Computed values

Y3ScIn4 in P4/mmm, #123, neutral vacancy on the In sublattice (8-fold site), supercell size: 32 atoms, reference: pure elements
functional: PBEsol
defect formation enthalpy ΔHf: 1.51 eV

4H-carborundum in P63mc, #186, As on the Si site (site 2 of 2), 1 out of 16
functional: r2SCAN+rVV10
energy of substitution: 3.74 eV

BaP2O4H4 in Ccce, #68, neutral H self-interstitial, supercell size: 44 atoms, reference: pure elements
functional: r2SCAN+rVV10
defect formation enthalpy ΔHf: 2.66 eV

LuScTaNbO8 in P2, #3
functional: SevenNet-0 (machine-learned potential)
G_VRH: 56.26 GPa
aggregate Young's modulus Y (VRH): 150.1 GPa
largest normal-mode wavenumber at the simulation cell's Brillouin-zone center: 779.7 cm^-1
enthalpy of mixing ΔH_mix from the P2 end members LuScTa2O8 and LuScNb2O8: -0.583 meV/atom
νH: 0.334
speed of sound (longitudinal, polycrystalline): 5.701 km/s